Computed values

## Ti5NbIr6 (Immm)
r2SCAN meta-GGA results
compression modulus: 250 GPa

## C16H20CoN14S2 (P-1)
r²SCAN+rVV10 results
compression modulus: 17 GPa

## CaV(PO₄)₂ (C2/m)
r²SCAN+U results
compression modulus: 83 GPa

## cesium sodium hexacyanoferrate(III) (P2₁/c)
r2SCAN meta-GGA results
compression modulus: 21 GPa

## K₂PdS₂ (Immm)
r2SCAN meta-GGA results
compression modulus: 38 GPa

## Y₃In₂Al (P4/mmm)
r2SCAN meta-GGA results
compression modulus: 64 GPa

## Ag3SI (R3)
r2SCAN meta-GGA results
compression modulus: 47 GPa

## ZrTi₄Rh (C2/m)
r2SCAN meta-GGA results
compression modulus: 127 GPa